Simulation summary

rev-vdW-DF2 run on clean Ir(111), ordered monolayer of C6H6O (R-OH → RO* + ½ H2, R = phenyl), Γ = 3.93 molecules nm⁻², 2/cell (remark: not checked against measurements) finished: work function of the bare surface = 5.80 eV
r2SCAN+rVV10 on rev-vdW-DF2 geometries run on pristine RuO2(110), ordered monolayer of the thiol C18H38S (R-SH → RS* + H*, R = octadecyl, H* on a surface anion), Γ = 3.4 molecules nm⁻², 2/cell (remark: not checked against measurements; r2SCAN+rVV10's magnetism here may be an artefact) finished: work function of the bare surface = 5.62 eV
optB88-vdW on rev-vdW-DF2 geometries run on clean Rh(111), ordered monolayer of the phosphonic acid C10H6F17O3P (R-PO(OH)2 → RPO3* + H2, R = 1H,1H,2H,2H-perfluorodecyl), Γ = 2.68 molecules nm⁻², 1/cell (remark: not checked against measurements; noisy by about 0.05 eV) finished: work function of the bare surface = 5.46 eV
optB88-vdW on rev-vdW-DF2 geometries run on bare WC(0001), ending in W, ordered monolayer of the thiol C12H26S (R-SH → RS* + ½ H2, R = dodecyl), Γ = 3.9 molecules nm⁻², 2/cell (remark: not checked against measurements; noisy by about 0.05 eV) finished: work function of the bare surface = 5.10 eV